Calculations on BaYbY2O5 (space group Cmcm) with PBE yield an atomic volume of 15.7 Å3/atom.
Calculations on KPb3BiO5 (space group P4/nmm) with r²SCAN+rVV10 yield a formation energy from the elements of -1.25 eV atom⁻¹.
With r²SCAN, we obtain for Fe2CrAl (space group Fm-3m) a calculated density of 6.57 g cm⁻³, an energy above the convex hull of competing phases of 176 meV/atom, an E_coh per atom of 4.10 eV atom⁻¹ and a DOS at E_F of 0.60 per eV per atom.
Calculations on Li2AgBi (space group F-43m) with r²SCAN yield a formation energy from the elements of -0.39 eV atom⁻¹.
With r²SCAN, we obtain for Ni2Bi2Sb (space group P63/mmc) a computed VBM–CBM gap of 0.00 eV.
With r²SCAN, we obtain for Ca2Pd2Ge (space group Fdd2) an atomic volume of 21.4 Å3/atom.
Calculations on LiFeW3Cl12 (space group P2) with r²SCAN+U+rVV10 yield a maximum magnetic moment on an individual atom of 3.57 μB, a μ_0M of 0.00 T and a ferromagnetic stabilization energy relative to the lowest competing magnetic order of -27 meV per magnetic atom.
With r²SCAN, we obtain for LaPdCu (space group Pnma) a calculated density of 8.17 g cm⁻³, an E_coh per atom of 4.54 eV atom⁻¹ and a DOS at E_F of 0.575 per eV per atom.
With r²SCAN, we obtain for GdCu2I4Br (space group I4/m) a computed VBM–CBM gap of 1.27 eV.
With r²SCAN, we obtain for Hg4OF6 (space group Fd-3m) a net magnetization of 0.00 μ_B/atom.
Calculations on NbZn (space group P4/nmm) with r²SCAN yield a net magnetization of 0.00 μ_B/atom.
Experimentally, LaTe3 (Cmcm) has a density of 6.88 g/cm³ (orthorhombic (pseudotetragonal)). Calculations on LaTe3 (space group Cmcm) with r²SCAN+rVV10 yield a calculated density of 6.70 g cm⁻³, an energy above the convex hull of competing phases of -12 meV/atom, an E_coh per atom of 4.19 eV atom⁻¹ and a DOS at E_F of 0.20 per eV per atom.